* the first transition state in the aqueous oxidation of the Si-Ge bond of Si(GeH3)(SiH3)(OH)-GeH3 (a cluster model of SiGe) by peracetic acid, 3 further explicit waters, etchant at 1 mol/L, multistep oxidation; at this point: Si-O forms and 2 H transfers: B3LYP-D4/C-PCM length of the Si–Ge bond to the leaving group 2.407 Å, imaginary-mode frequency ν_i (magnitude) 78 1/cm, silicon–oxygen separation along the forming bond 2.194 Å, entering group–reaction centre–leaving group angle 80 °
* the intermediate in the aqueous oxidation of the Si-Ge bond of SiH3-GeH3 (a cluster model of SiGe) by H2O2 with HF, 3 further explicit waters, etchant at 1 mol/L, its parts already together, multistep oxidation; at this point: adduct: B3LYP-D4/C-PCM length of the Si–Ge bond to the leaving group 2.515 Å, interatomic distance between Si and O in the new bond 1.934 Å, angle between the newly bound group and the leaving group at the reaction center 174 °
* second activated complex formed as water breaks the Si–Ge bond of SiH₂(GeH₃)-GeH₃ (a cluster mimicking SiGe) in an aqueous medium, 6 further explicit waters, in pure water, associative path; at this point: Si-Ge breaks: B3LYP-D4/C-PCM length of the Si–Ge bond to the leaving group 3.146 Å, imaginary-mode frequency ν_i (magnitude) 44 1/cm
* the second intermediate in the aqueous oxidation of the Si-Ge bond of SiH(OH)2-GeH3 (a cluster model of SiGe) by H2O2 with F⁻, 3 further explicit waters, etchant at 1 mol/L, its parts already together, multistep oxidation; at this point: with the bond broken and a new group on the center: B3LYP-D4/C-PCM length of the Si–Ge bond to the leaving group 6.043 Å, interatomic distance between Si and F in the new bond 1.624 Å, angle between the newly bound group and the leaving group at the reaction center 116 °
* the second transition state in the aqueous cleavage of the Si-Ge bond of Si(OH)3-Ge(GeH3)3 (a cluster model of SiGe) by HF, 3 further explicit waters, etchant at 1 mol/L, associative path; at this point: Si-Ge breaks: B3LYP-D4/C-PCM length of the Si–Ge bond to the leaving group 2.935 Å, imaginary-mode frequency ν_i (magnitude) 60 1/cm
* first intermediate species in the mechanism by which OH⁻ splits the Si–Ge linkage of SiH₂(GeH₃)–GeH₃ (a molecular cluster model of SiGe) in water, 1 further explicit water, etchant at 1 mol/L, associative path; at this point: adduct: B3LYP-D4/C-PCM length of the Si–Ge bond to the leaving group 2.987 Å, interatomic distance between Si and O in the new bond 1.739 Å, angle between the newly bound group and the leaving group at the reaction center 174 °
* the third transition state in the aqueous cleavage of the Si-Ge bond of Si(GeH3)(OH)2-GeH3 (a cluster model of SiGe) by OH⁻, 1 further explicit water, etchant at 1 mol/L, associative path; at this point: H transfer: B3LYP-D4/C-PCM length of the Si–Ge bond to the leaving group 4.152 Å, imaginary-mode frequency ν_i (magnitude) 1381 1/cm
* intermediate IM2 in the Si-Ge bond-breaking reaction of HF₂⁻(aq) with the SiGe model cluster SiH₂(GeH₃)-GeH₃, 4 further explicit waters, etchant at 1 mol/L, associative path; at this point: with the bond broken and a new group on the center: B3LYP-D4/C-PCM length of the Si–Ge bond to the leaving group 3.552 Å, interatomic distance between Si and F in the new bond 1.679 Å, angle between the newly bound group and the leaving group at the reaction center 161 °